Simulation summary

- BaAl4O7 (space group Pmn2_1, orthorhombic): r2SCAN Pugh's ratio B/G 1.17, speed of sound (longitudinal) 5.23 km s⁻¹, transverse speed of sound 3.30 km s⁻¹, average acoustic velocity 3.63 km s⁻¹, Debye temperature TD 455 K, minimum phonon thermal conductivity 1.2 W/mK
- NbPdB (space group Cmcm, orthorhombic): r2SCAN (remark: metallic, and in good metals electrons carry most of the heat) Pugh's ratio B/G 2.06, speed of sound (longitudinal) 6.53 km s⁻¹, transverse speed of sound 3.55 km s⁻¹, average acoustic velocity 3.96 km s⁻¹, Debye temperature TD 508 K, minimum phonon thermal conductivity 1.4 W/mK
- ZrAg5 (space group C2/m, monoclinic): r2SCAN (remark: metallic, and in good metals electrons carry most of the heat) Pugh's ratio B/G 3.37, speed of sound (longitudinal) 3.91 km s⁻¹, transverse speed of sound 1.80 km s⁻¹, average acoustic velocity 2.03 km s⁻¹, Debye temperature TD 231 K, minimum phonon thermal conductivity 0.61 W/mK
- Mg3In7 (space group C2/m, monoclinic): r2SCAN (remark: metallic, and in good metals electrons carry most of the heat) Pugh's ratio B/G 4.35, speed of sound (longitudinal) 3.13 km s⁻¹, transverse speed of sound 1.31 km s⁻¹, average acoustic velocity 1.48 km s⁻¹, Debye temperature TD 153 K, minimum phonon thermal conductivity 0.38 W/mK
- V2MoCr8 (space group C2/m): r2SCAN (remark: metallic, and in good metals electrons carry most of the heat) Pugh's ratio B/G 1.23, speed of sound (longitudinal) 5.95 km s⁻¹, transverse speed of sound 3.72 km s⁻¹, average acoustic velocity 4.10 km s⁻¹, Debye temperature TD 516 K, minimum phonon thermal conductivity 1.3 W/mK
- Cs2MgF4 (space group I4/mmm): r2SCAN Pugh's ratio B/G 2.01, speed of sound (longitudinal) 3.64 km s⁻¹, transverse speed of sound 1.99 km s⁻¹, average acoustic velocity 2.22 km s⁻¹, Debye temperature TD 250 K, minimum phonon thermal conductivity 0.61 W/mK
- LaRh4Sn6 (space group I-42m, tetragonal): r2SCAN (remark: metallic, and in good metals electrons carry most of the heat) Pugh's ratio B/G 2.13, speed of sound (longitudinal) 4.63 km s⁻¹, transverse speed of sound 2.49 km s⁻¹, average acoustic velocity 2.78 km s⁻¹, Debye temperature TD 297 K, minimum phonon thermal conductivity 0.69 W/mK
- MnCr4Te8 (space group R-3m, rhombohedral): r2SCAN+rVV10 (remark: metallic, and in good metals electrons carry most of the heat) Pugh's ratio B/G 2.02, speed of sound (longitudinal) 3.33 km s⁻¹, transverse speed of sound 1.82 km s⁻¹, average acoustic velocity 2.03 km s⁻¹, Debye temperature TD 204 K, minimum phonon thermal conductivity 0.44 W/mK